Computed values

Ti6CrSb2 in Amm2, at 6 GPa / r2SCAN-L (remark: doubtful: the average over energy may be far from the value at the Fermi level itself, and can even change the other way) / density of states within about 0.2 eV of the Fermi energy 1.051 states/eV per atom
1T-palladium ditelluride, biaxial ε_∥ = +1.5%, (10-10) plane / LDA / density of states within about 0.2 eV of the Fermi energy 0.487 states/eV per atom / average Fermi velocity 6.390 10⁵ m/s / energy relative to the unstrained structure 3.296 meV/atom / average of the two in-plane principal stresses (tension taken as positive) 1.546 GPa
Heusler Co2FeIn in Fm-3m / MGGAC / density of states within about 0.2 eV of the Fermi energy 0.785 states/eV per atom / average Fermi velocity 3.331 10⁵ m/s / near-E_F spin polarization -57.47 % / largest local spin magnetic moment μ_spin 3.071 μ_B
UGeSe in I4/mmm, no. 139, uniaxial [001] strain of +1.5%, laterally clamped / LDA / density of states within about 0.2 eV of the Fermi energy 1.857 states/eV per atom / near-E_F spin polarization 72.53 % / largest local spin magnetic moment μ_spin 1.630 μ_B; vs experiment: unstrained UGeSe (UGeTe type, I4/mmm): ordered moment = 0.3 μB (for U)